Calculated properties

DD-PBE0 on HSE06 geometries predicts that a vacancy of Ga in wurtzite GaN (P63mc) (charge -2, spin 1/2, about Cs symmetry, nucleus: Ga with 4 N at 1.94 to 1.96 Å, 4.74 Å from the atom with the most spin, mean of 2 alike) has a ⁶⁹Ga quadrupole coupling constant of 2.95 MHz and an atomic spin population (Voronoi partitioning) of 0.003 electrons. DD-PBE0 on HSE06 geometries predicts that F_O-Li_Zn in InGaZnO4 (indium gallium zinc oxide) (P2/m, #10) (Ga and Zn ordered in rows, charge +1, spin 1/2, on the O site with 3 In and 1 Zn at a mean 2.12 Å, about Cs symmetry, nucleus: Ga with 5 O at 1.85 to 2.09 Å, 1.97 Å from the atom with the most spin, mean of 2 alike) has a ⁶⁹Ga quadrupole coupling constant of 22.1 MHz and an atomic spin population (Voronoi partitioning) of -0.010 electrons. DD-PBE0 on HSE06 geometries predicts that a Ni_Ga center in monoclinic gallia (charge 0, spin 1/2, on the Ga site with 6 O at a mean 2.00 Å, about C1 symmetry, nucleus: Ga with 4 O at 1.81 to 1.87 Å, 3.37 Å from the atom with the most spin) has a ⁶⁹Ga quadrupole coupling constant of -17.7 MHz and an atomic spin population (Voronoi partitioning) of 0.003 electrons. HSE06 gives Ga on Si's site in alpha-quartz SiO2 (P3221) (charge 0, spin 1/2, about C1 symmetry, nucleus: Ga with 4 O at 1.76 to 2.00 Å, part of the defect, 2.0 Å from the atom with the most spin) (remark: HSE06, which gave the structure, may spread the hole too far) a ⁶⁹Ga quadrupole coupling constant of 65.3 MHz, an EFG asymmetry (V_xx − V_yy)/V_zz of 0.10, an atomic spin population (Voronoi partitioning) of -0.007 electrons, an integrated s spin density inside the atomic PAW sphere of -0.003 electrons, a spin-up minus spin-down p occupation in the atom's PAW sphere of -0.007 electrons and a N_d↑ − N_d↓ in the atom's PAW sphere of -0.001 electrons.